Simulation summary

compound	symmetry	case	functional	remark	result
As3PTe6	Pm	-	r²SCAN+D3(BJ)	-	lowest zone-centre optic mode frequency (negative when imaginary) 42.79 cm⁻¹
S	P3$_{2}$21, no. 154	-	PET-OMat-S+D3(BJ) (machine-learned potential)	doubtful: it relaxed to a cell whose proportions differ from the given one's by over 8%	lowest zone-centre optic mode frequency (negative when imaginary) 34.06 cm⁻¹
TiCo2Ga	Fm-3m	+1.5% biaxial strain in the (001) plane	DFT-PBEsol	-	lowest zone-centre optic mode frequency (negative when imaginary) 208.1 cm⁻¹
Ta2NbTiS8	Pmm2	-	r²SCAN+D3(BJ)	-	lowest zone-centre optic mode frequency (negative when imaginary) 23.29 cm⁻¹
GaCl$_{2}$I	P$\bar{1}$, no. 2	at 0.5 GPa	r²SCAN+D3(BJ)	-	lowest zone-centre optic mode frequency (negative when imaginary) 39.11 cm⁻¹
BiAsTe	C2/m, no. 12	at 1 GPa	rVV10	-	lowest zone-centre optic mode frequency (negative when imaginary) -37.00 cm⁻¹
La2AsO2	I4/mmm	on the lattice of Y2AsO2	SevenNet-l3i5 (machine-learned potential)	-	lowest zone-centre optic mode frequency (negative when imaginary) 105.0 cm⁻¹
Lu$_{3}$C	Immm, no. 71	-	DFT-r2SCAN	-	lowest zone-centre optic mode frequency (negative when imaginary) 90.62 cm⁻¹
ordered ZrGa$_{0.5}$Al$_{1.5}$	R$\bar{3}$m, no. 166	-	DFT-PBEsol	-	lowest zone-centre optic mode frequency (negative when imaginary) 113.5 cm⁻¹
Zr$_{3}$CuAu$_{2}$Ga$_{3}$Sn$_{3}$	P$\bar{1}$, no. 2	-3% biaxial strain in the (010) plane	DFT-r2SCAN	-	lowest zone-centre optic mode frequency (negative when imaginary) 38.86 cm⁻¹
LaP$_{2}$O$_{4}$I	P4/mmm, no. 123	-	DFT-r2SCAN	-	lowest zone-centre optic mode frequency (negative when imaginary) -525.4 cm⁻¹
Ir5RhSi4	C2/m	+1.2% biaxial strain in the (001) plane	DFT-PBEsol	-	lowest zone-centre optic mode frequency (negative when imaginary) 78.74 cm⁻¹
YNi4Al	Cmmm	-	DFT-PBEsol	-	lowest zone-centre optic mode frequency (negative when imaginary) 116.3 cm⁻¹
Cs$_{5}$H$_{4}$F	C2/m, no. 12	-	DFT-r2SCAN	-	lowest zone-centre optic mode frequency (negative when imaginary) 33.64 cm⁻¹
ordered Hf$_{0.5}$Zr$_{0.5}$S$_{2}$	P2/m, no. 10	-3% uniaxial strain along [010], other dimensions held	SevenNet-0+D3(BJ) (machine-learned potential)	-	lowest zone-centre optic mode frequency (negative when imaginary) 30.01 cm⁻¹
ordered MgSe$_{0.75}$Te$_{0.25}$	Cm, no. 8	+1% uniaxial strain along [010], other dimensions held	DFT-PBEsol	-	lowest zone-centre optic mode frequency (negative when imaginary) 46.32 cm⁻¹; one-third of the trace of the high-frequency dielectric tensor 5.007; n$_{avg}$ (long-wavelength limit, mean over directions) 2.238
YAsV$_{2}$O$_{8}$	I$\bar{4}$m2, no. 119	-	r²SCAN+D3(BJ)-ATM	-	lowest zone-centre optic mode frequency (negative when imaginary) -243.0 cm⁻¹; one-third of the trace of the high-frequency dielectric tensor 5.508; n$_{avg}$ (long-wavelength limit, mean over directions) 2.347; linear birefringence (e-ray index minus o-ray index) 0.300
NiGeO$_{3}$	R3c, no. 161	on the lattice of NiSnO3	DFT-PBEsol	-	lowest zone-centre optic mode frequency (negative when imaginary) 136.3 cm⁻¹
TlCdRhCl$_{6}$	P312, no. 149	-0.5% biaxial strain in the (10-10) plane	DFT-HSE06	-	lowest zone-centre optic mode frequency (negative when imaginary) 30.71 cm⁻¹
ilmenite-type ZnTiO$_{3}$	R$\bar{3}$, no. 148	-	SevenNet-0 (machine-learned potential)	-	lowest zone-centre optic mode frequency (negative when imaginary) 121.0 cm⁻¹
In$_{6}$GaP$_{4}$As$_{3}$	R3m, no. 160	-	PET-OMat-S (machine-learned potential)	-	lowest zone-centre optic mode frequency (negative when imaginary) 27.00 cm⁻¹
HfRuRhGa	F$\bar{4}$3m, no. 216	+3% biaxial strain in the (001) plane	DFT-HSE06	-	lowest zone-centre optic mode frequency (negative when imaginary) 155.4 cm⁻¹
TaPd2	Immm	-1.5% uniaxial strain along [001]	DFT-HSE06	-	lowest zone-centre optic mode frequency (negative when imaginary) 121.3 cm⁻¹
ZrPd$_{2}$O$_{6}$	P$\bar{3}$1m, no. 162	+1% uniaxial strain along [1-100], other dimensions held	DFT-PBEsol	-	lowest zone-centre optic mode frequency (negative when imaginary) 191.6 cm⁻¹